scalar-relativistic CCSD(T) run on two-atom system of uncharged Cd and Ta in free space, lowest electronic state found, head-on collision, by centre-of-mass energy (remark: not checked against measurements; lacks spin-orbit coupling, which matters here) finished: minimum approach distance at an energy of 1 eV = 2.351 Å, minimum approach distance at an energy of 3 eV = 2.118 Å, minimum approach distance at an energy of 10 eV = 1.806 Å, minimum approach distance at an energy of 30 eV = 1.514 Å, minimum approach distance at an energy of 100 eV = 1.215 Å